DFT results

* gaseous Rh(CO)(PH3), name: carbonyl(phosphine)rhodium: ωB97M-V//ωB97X-D3(BJ) (remark: not checked against measurements) ionization energy without geometry relaxation 7.25 eV
* In-Ga-Zn oxide (amorphous, 4:2:3 metal atomic ratio), In atom (bonded to 5 O and 1 H; to 6 O without the defect; 2.18 Å from the defect) at an O vacancy holding two H (charge 0; as two H on metals; the missing O was bonded to 2 In and 2 Ga; nearest metals Ga at 1.7 Å, Ga at 2.2 Å, In at 2.4 Å, In at 2.4 Å and Zn at 3.6 Å): LAK on r²SCAN geometries (remark: such values missed their lab check, which had only other elements; a learned potential made the glass; the sign means little, as η is near 1) ¹¹⁵In quadrupolar coupling constant C_Q 134 MHz